Calculated properties

Formula	Symmetry	Method	Energy of formation [eV per atom]
W₃MoSe₄Te₄	Pm	r2SCAN+D3(BJ)	-0.3